[DFT-r2SCAN] CrB-type NiB(110), NM calculation: surface energy σ = 2.05 J/m^2